## α-cristobalite SiO2(101) with 4.9 single silanols per nm², loss peak (mostly the O-H stretch of hydrogen-bonded OH bonded to Si) in the infrared difference spectrum (after less before, reacting groups only, field normal to the surface, 20 cm-1 line width) of the step O-MoOCl3* + H → O-MoOCl2* + HCl (earlier: MoOCl4 binds at O-H and loses Cl as HCl), 1.6 nm² cell
r2SCAN+rVV10 results
remark: not checked against measurements; the product may have lower forms
infrared intensity lost (per cell, as that of one line of the same height): 130 km/mol